Computed values

formula, space group, case, functional, remark, result
Ta4B7P, P6/mmm, well-separated dopants, PBEsol, doubtful, pair interaction energy (negative = attractive) -1.024 eV
Li2MgZrS4, P2/m, -, TASK, -, direction-averaged hole mass mh (harmonic mean) 0.744 m_e